amorphous SiO2 with 1.4 free OH per nm², one impact of a neutral 35 eV Ar atom, incident along the normal, on a line that passes 0.34 Å from O 0.6 Å below the top and 1.46 Å from Si 1.2 Å below the top, slab at 0 K, depths below the host's highest atom, negative above it
functional: r2SCAN molecular dynamics
remark: the total energy wasn't well conserved; one trajectory, not a mean; a learned potential made the glass
projectile KE after 1 fs: 35.01 eV
projectile KE after 6 fs: 34.83 eV
projectile KE after 11 fs: 32.88 eV
projectile KE after 16.5 fs: 22.01 eV
projectile KE after 17.8 fs: 18.45 eV
projectile KE after 25.4 fs: 6.88 eV

β-Si3N4(0001) with 6.0 OH and 6.0 NH per nm², one impact of a neutral 50 eV Ar atom, incident along the normal, on a line that passes 1.51 Å from H 1.1 Å above the top and 0.44 Å from H 0.5 Å above the top, slab at 0 K, depths below the host's highest atom, negative above it
functional: r2SCAN molecular dynamics
remark: one trajectory, not a mean
projectile KE after 0.8 fs: 50.03 eV
projectile KE after 5 fs: 49.92 eV
projectile KE after 9.2 fs: 48.93 eV
projectile KE after 13.4 fs: 43.63 eV
projectile KE after 18.4 fs: 27.11 eV
projectile KE after 24.9 fs: 13.17 eV

bare (100) face of Si with tilted dimers in p(2×2) periodicity, one impact of a neutral 12 eV H atom, incidence ⊥ surface, top-layer Si 1.79 Å off the incident axis, another Si 0.84 Å off it at depth 1.4 Å, slab T = 0 K, depth from the top host atom (+ below, − above)
functional: r2SCAN molecular dynamics
remark: one trajectory, not a mean
projectile KE after 7.4 fs: 9.49 eV
projectile KE after 8 fs: 10.31 eV
projectile KE after 17.2 fs: 11.95 eV
projectile KE after 26.5 fs: 11.70 eV
projectile KE after 34.7 fs: 10.91 eV
projectile KE after 44.3 fs: 11.11 eV

bare amorphous InGaZnO4, one impact of a neutral 15 eV Ar atom, incident along the normal, aimed at a point 0.1 Å from the highest In atom, on a line that passes 1.69 Å from O at the top and 0.10 Å from In 1.2 Å below the top, slab at 0 K, depths below the host's highest atom, negative above it
functional: r2SCAN molecular dynamics
remark: one trajectory, not a mean; a learned potential made the glass
projectile KE after 54.1 fs: 5.21 eV
projectile KE after 66.8 fs: 5.57 eV
projectile KE after 79.3 fs: 5.60 eV

free h-BN monolayer in vacuum, one impact of a neutral 5 eV H atom, normal impact, line of incidence missing the top B by 0.71 Å and the top N by 0.73 Å, substrate at 0 K, z measured downward from the highest host atom, z < 0 above
functional: r2SCAN molecular dynamics
remark: one trajectory, not a mean
projectile KE after 14.2 fs: 3.27 eV
projectile KE after 16.7 fs: 3.44 eV
projectile KE after 19.1 fs: 3.42 eV

WSe2 in the monolayer limit, one impact of a neutral 50 eV Ar atom, launched straight down at a 0 K slab, toward a spot 0.1 Å from the middle of the widest space between top atoms, on a line 1.81 Å from one top Se and 1.94 Å from a second, depths counted down from the highest host atom, negative values lying above it
functional: r2SCAN molecular dynamics
remark: one trajectory, not a mean
projectile KE after 23 fs: 29.10 eV
projectile KE after 28.7 fs: 25.55 eV
projectile KE after 40.7 fs: 21.97 eV
projectile KE after 61.7 fs: 17.36 eV
projectile KE after 80.5 fs: 25.41 eV
projectile KE after 92.2 fs: 25.54 eV

bare W(110), one impact of a neutral 50 eV Ar atom, incident at 75° from the normal, on a line that passes 1.79 Å from W at the top and 1.24 Å from W at the top, slab at 0 K, depths below the host's highest atom, negative above it
functional: r2SCAN molecular dynamics
remark: one trajectory, not a mean
projectile KE after 25.9 fs: 49.85 eV
projectile KE after 30.1 fs: 49.74 eV
projectile KE after 64 fs: 46.72 eV
projectile KE after 94 fs: 48.07 eV
projectile KE after 127.9 fs: 49.25 eV
projectile KE after 161.6 fs: 49.17 eV

rearranged form of amorphous Al2O3 with F, one impact of a neutral 25 eV Ar atom, incident along the normal, aimed at a point 0.1 Å from the highest atom, which is F, on a line that passes 0.07 Å from F 1.3 Å above the top and 0.98 Å from Al at the top, slab at 0 K, depths below the host's highest atom, negative above it
functional: r2SCAN molecular dynamics
remark: one trajectory, not a mean; a learned potential made the glass
projectile KE after 100.9 fs: 0.51 eV
projectile KE after 142.9 fs: 0.34 eV
projectile KE after 181.9 fs: 0.87 eV
projectile KE after 237.7 fs: 1.29 eV
projectile KE after 264.7 fs: 1.29 eV